tetragonal Pd4Cu3Sn in P4/mmm was studied in r2SCAN, where its calculated electronic band gap Eg with SOC included equals 0.00 eV.

Within r2SCAN, orthorhombic Sr2ReO3N in Cmcm is found to have a calculated electronic band gap Eg with SOC included of 0.00 eV.

YAu2 in I4/mmm was studied in r2SCAN, where its calculated electronic band gap Eg with SOC included equals 0.00 eV.

Within r2SCAN, Pd8SiBi2 in C2/m is found to have a calculated electronic band gap Eg with SOC included of 0.00 eV.

Within r2SCAN, tetragonal BaAu4Al8Ge in P4mm is found to have a calculated electronic band gap Eg with SOC included of 0.00 eV.

Within r2SCAN, orthorhombic Mn2Pd6Au in Fmmm is found to have a calculated electronic band gap Eg with SOC included of 0.00 eV.

Within r2SCAN, CuAgAu2 in Pmm2 is found to have a calculated electronic band gap Eg with SOC included of 0.00 eV.

monoclinic CsTaNiS3 in P21/m was studied in r2SCAN, where its calculated electronic band gap Eg with SOC included equals 0.00 eV.

orthorhombic TlAc3Se2 in Immm was studied in r2SCAN+rVV10, where its calculated electronic band gap Eg with SOC included equals 0.00 eV.

Sc2CuSn6 in Cmmm was studied in r2SCAN, where its calculated electronic band gap Eg with SOC included equals 0.00 eV.

Within r2SCAN+rVV10, trigonal WMo3Te2Se2S4 in P3m1 is found to have a calculated electronic band gap Eg with SOC included of 0.00 eV.

Within r2SCAN+rVV10, monoclinic Sr6RhIr in C2/m is found to have a calculated electronic band gap Eg with SOC included of 0.00 eV.

Within r2SCAN+rVV10, triclinic AgOs2F12 in P-1 is found to have a calculated electronic band gap Eg with SOC included of 0.00 eV.

Within HSE06, rhombohedral Ca4AuInPb2 in R-3m is found to have a calculated electronic band gap Eg with SOC included of 0.00 eV.

monoclinic TaSbS4 in P2/m was studied in HSE06, where its calculated electronic band gap Eg with SOC included equals 0.00 eV.

Within HSE06, orthorhombic LiAgSn2S4 in Fmm2 is found to have a calculated electronic band gap Eg with SOC included of 0.00 eV.